Simulation summary

With r²SCAN, we obtain for K4InBr5 (I4/m) a hole effective mass mh* harmonically averaged over directions of 0.782 m_0.
With r²SCAN, we obtain for tetragonal Cs2AgI (No. 123) a hole effective mass mh* harmonically averaged over directions of 0.384 m_0.
Calculations on tetragonal Ca2PtSe (No. 123) with TASK (remark: doubtful) yield a hole effective mass mh* harmonically averaged over directions of 0.433 m_0.
With r²SCAN, we obtain for tetragonal In2GaAl2P5 (No. 119) a hole effective mass mh* harmonically averaged over directions of 0.278 m_0.
Calculations on cubic Ba2ZrPdO6 (No. 225) with r²SCAN (remark: doubtful) yield a hole effective mass mh* harmonically averaged over directions of 2.585 m_0.
With r²SCAN, we obtain for orthorhombic CdHg2ZnS4 (No. 38) a hole effective mass mh* harmonically averaged over directions of 0.230 m_0 and a maximum zone-centre phonon frequency ω_max of the modelled cell of 306.6 cm⁻¹.
With r2SCAN+SOC, we obtain for tetragonal KCsLiVTe4 (No. 82) a hole effective mass mh* harmonically averaged over directions of 3.115 m_0.
With GGA-PBEsol, we obtain for Ga2AlP2As (I-4m2) a hole effective mass mh* harmonically averaged over directions of 0.216 m_0, an arithmetic mean of the Voigt and Reuss shear moduli of 47.14 GPa, a VRH-averaged elastic modulus E of 118.3 GPa, an elastic stiffness c11 of 153.0 GPa and an elastic stiffness c12 of 30.83 GPa.
Calculations on Ba3Sc4O9 (R-3) with SCAN+rVV10 yield a hole effective mass mh* harmonically averaged over directions of 1.394 m_0.
With r2SCAN+SOC, we obtain for SrCaCl4 (Cmmm) a hole effective mass mh* harmonically averaged over directions of 2.411 m_0.
Calculations on triclinic MgCdZn4Se4STe (No. 1) with WC yield a hole effective mass mh* harmonically averaged over directions of 0.287 m_0.
Calculations on Sr5MgO6 (C2/m) with HLE17 yield a hole effective mass mh* harmonically averaged over directions of 1.083 m_0.